First-principles data

According to r2SCAN, Fe4MoTa(10-10) [P-3m1] (4.0 Å slab) (remark: doubtful) has an electron work function of 4.29 eV.
According to LDA, MoSc2Si2(100) [P4/mbm] (6.7 Å slab) has an electron work function of 3.90 eV.
According to r2SCAN+D3(BJ)-ATM, B6ScV2(10-10) [P6/mmm] (13.6 Å slab) has an electron work function of 5.48 eV.
At the r2SCAN level, the (11-20) surface of In2CuAu3Sn3 [P3m1] (9.2 Å film) shows an electron work function of 4.39 eV.
At the r2SCAN level, InMgPt(110) [F-43m] (13.4 Å slab) shows an electron work function of 4.01 eV.
According to r2SCAN, AlHfRh(100) [Pnma] (12.6 Å slab) has an electron work function of 3.22 eV.
According to HSE06+D3(BJ), a sheet of V2Pt3Se5Te5 [Cm] (1 layer) (remark: doubtful: this k-mesh is coarse for a metal) has an electron work function of 4.69 eV.
At the HSE12s level, the (001) surface of PtCu2 [I41/amd] (16.7 Å film) shows an electron work function of 5.23 eV.
According to rVV10, an atomically thin sheet of S10TaZr4 [C2/m] (1 ML) has an electron work function of 5.44 eV.
At the LDA level, Ni2Si2TaTi(010) [Amm2] (5.9 Å slab) shows an electron work function of 4.76 eV.
At the PBEsol level, AsPd2Te(010) [P21/c] (16.1 Å slab) shows an electron work function of 4.92 eV.
At the vdW-DF2 level, IrLaMgSi2(100) [I-4m2] (8.2 Å slab) shows an electron work function of 3.30 eV.